Computed values

CuMnVS4 (Imma) | r2SCAN | elastic modulus c44: 47.2 GPa | elastic modulus c55: 45.7 GPa | elastic modulus c66: 32.5 GPa
La2Pt3Ga6 (P-62m) | r2SCAN | avg. Bader vol. (La): 21.5 Å³ | avg. Bader vol. (Pt): 25.7 Å³ | avg. Bader vol. (Ga): 16.8 Å³
La5Ni2Al3 (Cmcm) | r2SCAN (remark: metallic, and in good metals electrons carry most of the heat) | electronic heat conductivity λ_e at 300 K by the Wiedemann–Franz–Lorenz law: 3.2 W m⁻¹ K⁻¹ | Pugh's ductility index (B/G): 2.52 | longitudinal sound velocity v_L: 3.73 km s⁻¹ | shear-wave speed c_s: 1.90 km s⁻¹ | average sound speed v_avg: 2.13 km s⁻¹ | Debye temperature θ_D: 215 K | minimum lattice thermal conductivity κ_min: 0.48 W m⁻¹ K⁻¹
Sr3Rh4Sn4 (I-43m) | r2SCAN | imaginary dielectric function ε_2 (interband only) at 0.5 eV: 81 | imaginary dielectric function ε_2 (interband only) at 0.75 eV: 39 | imaginary dielectric function ε_2 (interband only) at 1 eV: 33 | imaginary dielectric function ε_2 (interband only) at 1.25 eV: 19 | imaginary dielectric function ε_2 (interband only) at 1.5 eV: 14 | imaginary dielectric function ε_2 (interband only) at 2 eV: 12
ScI2Cl (C2/m) | r2SCAN+SOC | valence-band spin splitting Δ_v: 0.00 meV | spin-splitting coefficient α_VB: 0.00 eV Å | energy separation of the spin-split conduction bands: 0.00 meV | conduction-band spin-splitting coefficient α: 0.00 eV Å
Sr3Ca5Mn7TiO24 (Cm) | r2SCAN+U | net magnetization: 0.07 μB per atom
MgAu4Zn2In (R-3m) | r2SCAN | mean Bader effective charge Q_B of Mg: 1.64 e | mean Bader effective charge Q_B of Au: -0.88 e | mean Bader effective charge Q_B of Zn: 0.54 e | mean Bader effective charge Q_B of In: 0.80 e
MgTc2O8 (P-3m1) | r2SCAN+rVV10 | in-plane (ab) hole effective mass: 5.5 m₀ | hole eff. mass (c direction): 5.7 m₀
LaFeGa2 (Cmcm) | r2SCAN | calculated energy gap: 0.00 eV
Ta5Mo4Zn (P4/mmm) | r2SCAN | avg. Bader vol. (Ta): 15.7 Å³ | avg. Bader vol. (Mo): 17.8 Å³ | avg. Bader vol. (Zn): 15.1 Å³
Y3InTe6 (Cmc21) | r2SCAN+rVV10 | calculated lowest direct bandgap: 1.21 eV | calculated E_g (with SOC): 0.88 eV
SrInBi (Pnma) | r2SCAN+rVV10 | small-sphere absorption in water over the 400–700 nm range: 11 μm²/μm³ | small-sphere absorption in water over the 700–1350 nm range: 4.1 μm²/μm³
Ti5Ni4P4 (I4/m) | r2SCAN | avg. Bader vol. (Ti): 10.4 Å³ | avg. Bader vol. (Ni): 11.2 Å³ | avg. Bader vol. (P): 17.2 Å³
Hf4PtAg (P4/mmm) | r2SCAN | nearest-neighbour bond length d(Hf–Pt): 2.86 angstrom | nearest-neighbour bond length d(Hf–Ag): 3.00 angstrom
Sc5CSe5 (C2/m) | r2SCAN | ρ × λ (worst axis): 42.7 ×10⁻¹⁶ Ω m²
CrS2 (R3m) | r2SCAN+rVV10 | nearest-neighbour bond length d(Cr–S): 2.31 angstrom